| Formula | Space group | System | Theory | Remark | Ideal shear strength (estimated at the r2SCAN peak strain) [GPa] |
|---|---|---|---|---|---|
| GaAs | F-43m | ordered alloy with P on 1 of 4 As sites, neutral Ga4As3P cell of symmetry P-43m, in shear on (111) along [11-2], other stresses relaxed | HSE06 on r²SCAN geometries | not checked against measurements; another distortion may set in much earlier; earlier instabilities weren't tested | 6.50 |